Compound & Symmetry & Case & Theory & Result \\
\hline
IrNi$_2$Ta & #123 & - & HSE06 & lowest Γ-point phonon frequency excluding acoustic modes (imaginary reported as negative) 111.5 1/cm \\
CrMoPt$_2$Ti$_4$ & #123 & - & PET-OMat-S (machine-learned potential) & lowest Γ-point phonon frequency excluding acoustic modes (imaginary reported as negative) 81.48 1/cm \\
HgPt$_2$Sn$_4$ & #166 & - & PET-OMAD-S (machine-learned potential) & lowest Γ-point phonon frequency excluding acoustic modes (imaginary reported as negative) 35.99 1/cm \\
H$_6$K$_2$Pd & #225 & - & LDA & lowest Γ-point phonon frequency excluding acoustic modes (imaginary reported as negative) 124.7 1/cm \\
Si3As4 & P-43m & - & BLYP & lowest Γ-point phonon frequency excluding acoustic modes (imaginary reported as negative) 104.3 1/cm \\
CoPd2Cu4 & R3m & - & EAM (force field) & lowest Γ-point phonon frequency excluding acoustic modes (imaginary reported as negative) 37.78 1/cm \\
Pt$_5$Si$_2$Y$_2$ & #123 & - & HSE06 & lowest Γ-point phonon frequency excluding acoustic modes (imaginary reported as negative) 72.10 1/cm \\
Pt2AlSi & P21/m & - & MACE-MPA-0 (machine-learned potential) & lowest Γ-point phonon frequency excluding acoustic modes (imaginary reported as negative) 60.85 1/cm \\
ordered Sc$_{0.5}$Al$_{0.5}$N & #12 & at the lattice parameters of GaAlN$_2$ & PBEsol & lowest Γ-point phonon frequency excluding acoustic modes (imaginary reported as negative) 275.6 1/cm; average ε$_∞$ 8.267; mean long-wavelength refractive index 2.875 \\
Al$_3$BiGaP$_3$ & #160 & - & GFN1-xTB (tight binding) & lowest Γ-point phonon frequency excluding acoustic modes (imaginary reported as negative) 60.19 1/cm \\
CN$_2$Sc$_6$ & #12 & - & PBEsol & lowest Γ-point phonon frequency excluding acoustic modes (imaginary reported as negative) 173.8 1/cm \\
LaRuSi$_2$V & #119 & - & PBEsol & lowest Γ-point phonon frequency excluding acoustic modes (imaginary reported as negative) 110.6 1/cm \\
In$_3$La$_3$Te$_8$Zr & #166 & - & PET-OMAD-S (machine-learned potential) & lowest Γ-point phonon frequency excluding acoustic modes (imaginary reported as negative) 17.81 1/cm \\
Cl$_6$KNaTh & #8 & - & MACE-MPA-0 (machine-learned potential) & lowest Γ-point phonon frequency excluding acoustic modes (imaginary reported as negative) 38.59 1/cm \\
Fe$_7$Pd & #47 & - & r2SCAN & lowest Γ-point phonon frequency excluding acoustic modes (imaginary reported as negative) 92.35 1/cm \\
N$_5$TiZr$_5$ & #12 & - & PET-OMAD-S (machine-learned potential) & lowest Γ-point phonon frequency excluding acoustic modes (imaginary reported as negative) 161.4 1/cm \\
FeNiAl2 & P4/mmm & - & PBEsol & lowest Γ-point phonon frequency excluding acoustic modes (imaginary reported as negative) 199.5 1/cm \\
Ga$_2$N$_4$SnZn & #6 & - & PET-MAD-S 1.6 (machine-learned potential) & lowest Γ-point phonon frequency excluding acoustic modes (imaginary reported as negative) 109.0 1/cm \\
HgCd6Te7 & I-4m2 & - & Stillinger-Weber (force field) & lowest Γ-point phonon frequency excluding acoustic modes (imaginary reported as negative) 27.22 1/cm \\
C$_2$FeSc & #38 & - & SevenNet-0 (machine-learned potential) & lowest Γ-point phonon frequency excluding acoustic modes (imaginary reported as negative) 169.7 1/cm \\
Co$_2$Ge$_2$U & #139 & biaxially strained by +0.8% in the (001) plane & PBEsol & lowest Γ-point phonon frequency excluding acoustic modes (imaginary reported as negative) 97.51 1/cm \\
AsCaRu & #129 & - & HSE06+D3(BJ) & lowest Γ-point phonon frequency excluding acoustic modes (imaginary reported as negative) 150.8 1/cm \\
AgCuSc$_2$Te$_4$ & #46 & - & PET-MAD-S 1.6 (machine-learned potential) & lowest Γ-point phonon frequency excluding acoustic modes (imaginary reported as negative) 44.33 1/cm \\
ordered Sr$_{0.25}$Ca$_{0.75}$Ag & #156 & - & PBEsol & lowest Γ-point phonon frequency excluding acoustic modes (imaginary reported as negative) 27.72 1/cm \\